Computed values

RPBE//r²SCAN+rVV10 predicts that the reaction Mg(C5H5)2(g) → MgC5H5* + C5H5* (dissociative adsorption; MgC5H5 goes to the Ga atom and C5H5 to the N atom) at two top atoms that face each other across a trough (bare Ga and bare N) on clean GaN(11-20) (1.14 nm² cell) (remark: r2SCAN+rVV10 missed its lab check on barriers; a higher saddle may lie on the way; a lower path may exist; crowded by its periodic images; one fragment hasn't reached its own site; the saddle covers only a later part of the step) has a forward reaction barrier from the adsorbed state of 2.72 eV, a transition state energy with respect to the isolated reactants of 2.76 eV and an energetic span of the reaction path (largest rise from any state to a later one) of 2.76 eV.
HSE06 on r²SCAN+rVV10 geometries predicts that Sr,W-codoped polar orthorhombic Hf0.5Zr0.5O2 (Pca2₁) with 6.25% Sr and 6.25% W on the cation sites (stress-free, one quasi-random Hf14Zr14Sr2W2O64 cell, lowest unconstrained path found for polarization reversal in 32 formula units) (remark: not checked against measurements) has a ferroelectric switching energy barrier of 3.6 meV per formula unit.
r²SCAN predicts that Nb at the (11-23)[1-100] symmetric tilt grain boundary of hcp Ru (one solute atom per 0.83 nm²) (remark: only its sign was checked against measurements; the host has moments that may be an artifact) has a Rice-Wang strengthening energy per solute atom (positive = strengthening, negative = embrittling), solute left at its as-cleaved site of 0.26 eV and a change in work of separation per unit area (solute left in its as-cleaved position) of 0.05 J m-2.
r²SCAN ΔSCF on HSE06 geometries gives an added F atom (bonded to 2 Hf at 2.06 to 2.26 Å with an angle of 119°; 2.7 Å into the amorphous HfO2 from the interface) at an O vacancy with added 2 F (charge +2; 0.9 Å into the amorphous HfO2 from the interface) in a stack of a-HfO2-coated a-InGaZnO4 (remark: atoms' shifts narrowly missed their lab check; one small model of the interface; includes a wider rearrangement of the stack; atoms move off their sites) a core-level F 1s binding energy (on a scale that puts the mean O 1s line of the amorphous HfO2 at 531 eV, calibrated to one measured line of each element) of 686.21 eV.